crystal & space group & system & method & remark & γ_surf [J/m2] \\
\hline
CdGeO3 & C2/c & (001) surface, 7.9 Å film & DFT-LDA & doubtful: it includes the strain energy of another functional's geometry & 1.29 \\
SrNbO3 & R-3c & (11-20) surface, 5.7 Å film & DFT (PBEsol) & - & 1.33 \\
rhombohedral Ni3Sn2 (10-11) surface & R-3m & film 17.6 angstroms in thickness & HISS & doubtful: it includes the strain energy of another functional's geometry & 1.41 \\
CsTiO6I & P312 & (11-20) surface, 5.2 Å film & vdW-DF2 & doubtful: it includes the strain energy of another functional's geometry & 0.48 \\
La2Pd2In & P4/mbm & (100) surface, 7.8 Å film & r2SCAN meta-GGA & - & 1.21 \\
monoclinic Ca2FeReO6 (010) surface & P2_1/c & film 5.5 angstroms in thickness & PET-OMat-S (machine-learned potential) & - & 0.75 \\
Ta5NbMo6 & Immm & (001) surface, 20.3 Å film & PET-OMat-S (machine-learned potential) & - & 2.61 \\
monoclinic Ru2Co2NiSi10 (110) surface & C2/m & film 9.1 angstroms in thickness & PET-OMat-S (machine-learned potential) & - & 1.54 \\
rhombohedral BaCaF2 (11-20) surface & R-3m & film 10.9 angstroms in thickness & r2SCAN+rVV10+SOC & - & 0.54 \\
monoclinic RbTiSe2 (001) surface & C2/c & film 11.0 angstroms in thickness & SevenNet-0 (machine-learned potential) & - & 0.49 \\
monoclinic PtAuAg2 (010) surface & C2/m & film 5.6 angstroms in thickness & DFT (PBEsol) & - & 1.47 \\
Ti7Rh & Immm & (100) surface, 7.7 Å film & r2SCAN meta-GGA & - & 2.10 \\
Sc8AgGa2 & C2/m & (110) surface, 8.9 Å film & HSE06 hybrid DFT & doubtful: it includes the strain energy of another functional's geometry & 1.41 \\
Cs2ZrCl6 & Fm-3m & (110) surface, 14.6 Å film & DFT-LDA & doubtful: it includes the strain energy of another functional's geometry & 0.15 \\
hexagonal PdCu3 (0001) surface & P6_3/mmc & film 8.4 angstroms in thickness & MACE-MPA-0 (machine-learned potential) & - & 1.27 \\
tetragonal Sc5Ag4Al (110) surface & P4/mmm & film 7.2 angstroms in thickness & DFT-LDA & doubtful: it includes the strain energy of another functional's geometry & 1.43 \\
trigonal Ba2In6Sn (10-10) surface & P-3m1 & film 11.7 angstroms in thickness & r2SCAN meta-GGA & - & 0.45 \\
θ-TaN & P-6m2 & (11-20) surface, 8.8 Å film & r2SCAN+rVV10 & doubtful: it includes the strain energy of another functional's geometry & 3.80 \\
hexagonal Fe2Ge (10-10) surface & P-62m & film 17.1 angstroms in thickness & r2SCAN meta-GGA & - & 1.56 \\
MgGeN2 & P21/c & (010) surface, 9.8 Å film & PET-OMat-S+D3(BJ) (machine-learned potential) & - & 1.73 \\
tetragonal Nb3Ir4Zn (110) surface & P4/mmm & film 6.1 angstroms in thickness & HSE12 & doubtful: it includes the strain energy of another functional's geometry & 2.80 \\
tetragonal Ti5MoCu2 (100) surface & I4/mmm & film 6.7 angstroms in thickness & r2SCAN meta-GGA & - & 2.05 \\
orthorhombic LuPd2Si (100) surface & Pnma & film 10.7 angstroms in thickness & DFT (PBEsol) & - & 1.95 \\
cubic CuZnBi (110) surface & F-43m & film 4.4 angstroms in thickness & BEEF-vdW & doubtful: it includes the strain energy of another functional's geometry & 0.28 \\
tetragonal PbSn4S5 (100) surface & I4 & film 9.1 angstroms in thickness & DFT-LDA & doubtful: it includes the strain energy of another functional's geometry & 0.35 \\
tetragonal InGa2Sn (100) surface & P4/nmm & film 9.8 angstroms in thickness & DFT (PBEsol) & - & 0.47 \\
monoclinic ScInAlN3 (010) surface & C2/c & film 9.3 angstroms in thickness & TM & doubtful: it includes the strain energy of another functional's geometry & 2.36 \\
monoclinic CaZnP (110) surface & C2/m & film 11.2 angstroms in thickness & BEEF-vdW & doubtful: it includes the strain energy of another functional's geometry & 0.99 \\
CuAu2Te4 & C2/m & (110) surface, 7.9 Å film & BEEF-vdW & doubtful: it includes the strain energy of another functional's geometry & 0.14 \\
InAl2NP2 & I-4m2 & (100) surface, 5.6 Å film & r2SCAN+SOC & - & 0.95 \\
monoclinic Ba3Cu2Si4 (001) surface & C2/m & film 8.7 angstroms in thickness & HISS+SOC & doubtful: it includes the strain energy of another functional's geometry & 1.00 \\
hexagonal Ag3Te (0001) surface & P6_3/mmc & film 9.5 angstroms in thickness & HSE06 hybrid DFT & doubtful: it includes the strain energy of another functional's geometry & 0.52 \\